DFT results

Within DFT-r2SCAN, AgCu2Pd5La2 in P4/mbm is found to have a worst-axis ρ0λ of 36.2 ×10⁻¹⁶ Ω m².
Within DFT-r2SCAN, NbAuS2 in P6_3/mmc is found to have a worst-axis ρ0λ of 678 ×10⁻¹⁶ Ω m².
Al2ScCa in P4/mmm was studied in DFT-r2SCAN, where its worst-axis ρ0λ equals 16.5 ×10⁻¹⁶ Ω m².
Within DFT-r2SCAN, AlCuHf in Amm2 is found to have a worst-axis ρ0λ of 19.8 ×10⁻¹⁶ Ω m² and a transport spin polarization of -11 %.
Within DFT-r2SCAN, Zn6Rh3Ni in P2_1/m is found to have a worst-axis ρ0λ of 22.6 ×10⁻¹⁶ Ω m².
AgAuO2 in I4122 was studied in DFT-r2SCAN, where its worst-axis ρ0λ equals 147 ×10⁻¹⁶ Ω m².
Within DFT-r2SCAN, Sc6GeSe2S3 in C2/m is found to have a worst-axis ρ0λ of 19.1 ×10⁻¹⁶ Ω m².
Within DFT-r2SCAN, Zr2Cu3Zn9 in Cmcm is found to have a worst-axis ρ0λ of 23.5 ×10⁻¹⁶ Ω m².